formula	symmetry	system	method	remark	result
In$_5$Zn$_2$Zr$_4$	P2/m, #10	neutral Zn self-interstitial, 33-atom simulation cell, with respect to the elemental phases	LDA	doubtful: it includes the strain energy of another functional's geometry	formation energy 0.3 eV
Cd$_3$S$_6$Te$_2$Zn$_5$	P3m1, #156	P-for-S substitution (site 2 of 6), substitution level 1/18	r²SCAN	doubtful	net spin moment of the cell 0.249 μB; largest spin moment on one atom 0.060 μB
B19 MoRh(001) slab	-	thickness t = 9.6 Å	GGA-PBEsol	-	density of states within about 0.2 eV of the Fermi level 1.034 states/eV per atom
ScMn6Sn6	P6/mmm	In substituting for Sn (site 3 of 3), 1 in 18	r²SCAN	-	density of states within about 0.4 eV of the Fermi level 0.680 states/eV per atom; spin polarisation near the Fermi level -44.30 %; net spin moment of the cell 61.28 μB; largest spin moment on one atom 3.751 μB
TaMnRuGa	F-43m	(110) surface, 8.5 Å film	HSE06	doubtful: it includes the strain energy of another functional's geometry	surface energy 1.3 J/m²
Al$_2$Ge$_2$O$_7$	C2/c, #15	-	SevenNet-l3i5 (machine-learned potential)	-	formation energy -2.3 eV per atom
AgBaFS(100) slab	P4/nmm, #129	thickness t = 12.6 Å	HSE06	-	ionization potential 4.5 eV
NbS$_4$Te$_2$W$_2$	Cm, #8	ultrathin sheet, 2-layer	HSE06	-	density of states within about 0.2 eV of the Fermi level 0.263 states/eV per atom